Simulation summary

compound	space group	theory	E(VB) − E(VB−1) [eV]
C26H31NO3	P1	r2SCAN+rVV10	0.22